Computed values

With r2SCAN+rVV10 shifted to the HSE06 gap, we obtain for BI3 (P63/m) an E$_{onset}$ (direct absorption, α = 1/μm) of 3.74 eV, a theoretical offset of the absorption onset above the band gap of 0.19 eV, an E$_{onset}$ (direct absorption, α = 10/μm) of 3.86 eV, an α$_{dir}$(589 nm) of 0.00 per μm and an ideal solar cell efficiency η (thickness L = 0.5 μm, direct absorption) of 0.4 %.
With DFT-r2SCAN, we obtain for Co$_{2}$In$_{5}$La (Immm) a resistivity–mean free path product along the worst axis of 42.3 ×10⁻¹⁶ Ω m².
Calculations on Tl2SnGeCl6 (Cm) with r2SCAN+rVV10 yield a convex hull distance ΔE$_{hull}$ of 65 meV atom⁻¹, an atomization energy per atom of 3.12 eV per atom, a ρ of 4.37 g/cm³ and a formation energy E$_{f}$ calculated with spin–orbit coupling (SOC) of -1.073 eV per atom.
Calculations on GeRhSr (P2$_{1}$3) with DFT-r2SCAN yield a DOS at the Fermi level of 0.80 per eV per atom.